Simulation summary

DFT-HSE06 gives neutral La on the Sr site in monoclinic Cu9LaSr2 in C2/m (36-atom host supercell) a near-Fermi-level density of states (DOS, window half-width ≈ 0.4 eV) of 0.422 states/eV per atom.

WC gives Ba2Ga3Ge in P6/mmm a near-Fermi-level density of states (DOS, window half-width ≈ 0.4 eV) of 0.506 states/eV per atom and a formation energy referenced to the P6/mmm phases of BaGa2 and BaGe2 of -52.61 meV/atom.

mTASK gives tetragonal SbTaTi2 in P4_2/mmc a near-Fermi-level density of states (DOS, window half-width ≈ 0.4 eV) of 1.105 states/eV per atom.

DFT-PBEsol gives Ru6Co8CuAg in P1 a near-Fermi-level density of states (DOS, window half-width ≈ 0.4 eV) of 1.173 states/eV per atom, a spin polarization near the Fermi level of -16.22 %, a maximum spin magnetic moment on a single atom of 1.589 μ_B and a formation energy referenced to the Cm phases of Ru3Co4Ag and Ru3Co4Cu of 2.808 meV/atom.

DFT-PBEsol predicts that a neutral Ag-site vacancy in tetragonal Ag4CaP2 in P4_2/mnm (28-atom host supercell) has a near-Fermi-level density of states (DOS, window half-width ≈ 0.4 eV) of 0.201 states/eV per atom.

DFT-r2SCAN predicts that a neutral Fe-site vacancy in cubic Al2Fe in Fd-3m (24-atom host supercell) has a near-Fermi-level density of states (DOS, window half-width ≈ 0.4 eV) of 0.473 states/eV per atom, a spin polarization near the Fermi level of -48.15 %, a total spin magnetic moment of the cell of 8.927 μ_B and a maximum spin magnetic moment on a single atom of 2.193 μ_B.

DFT-HSE06 gives tetragonal Au3Ge4La2Pd in P-4m2 a near-Fermi-level density of states (DOS, window half-width ≈ 0.4 eV) of 0.357 states/eV per atom.

DFT-HSE06 predicts that a neutral Ga vacancy (5-fold site) in Ba2MgGa3Al4 in P-4m2 (30-atom cell) has a near-Fermi-level density of states (DOS, window half-width ≈ 0.4 eV) of 0.298 states/eV per atom.

DFT (LDA) predicts that neutral Sb on the Ni site (next to 8 Ni and 4 Sb) in tetragonal InNi6Sb in P4/mmm (32-atom host supercell) (remark: doubtful: the average over energy may be far from the value at the Fermi level itself, and can even change the other way) has a near-Fermi-level density of states (DOS, window half-width ≈ 0.4 eV) of 0.649 states/eV per atom.

HSE06+D3(BJ) gives 1T-titanium diselenide a near-Fermi-level density of states (DOS, window half-width ≈ 0.4 eV) of 0.173 states/eV per atom.

LAK predicts that tetragonal CoMo2NiTi4 in I4/mmm has a near-Fermi-level density of states (DOS, window half-width ≈ 0.4 eV) of 0.887 states/eV per atom.

DFT-PBEsol gives monoclinic ordered W0.75Mo0.25Ge0.5Si1.5 in C2/m a near-Fermi-level density of states (DOS, window half-width ≈ 0.4 eV) of 0.156 states/eV per atom.

DFT-PBEsol predicts that AuCu2Sn in Amm2 has a near-Fermi-level density of states (DOS, window half-width ≈ 0.4 eV) of 0.277 states/eV per atom.

mBEEF predicts that Sr2Ni2As2N in C2/m has a near-Fermi-level density of states (DOS, window half-width ≈ 0.4 eV) of 0.573 states/eV per atom.

rVV10 predicts that Pt2S3 in R-3m has a near-Fermi-level density of states (DOS, window half-width ≈ 0.4 eV) of 0.282 states/eV per atom.

DFT (LDA) gives orthorhombic magnesium silicide in Pnma a near-Fermi-level density of states (DOS, window half-width ≈ 0.4 eV) of 0.233 states/eV per atom.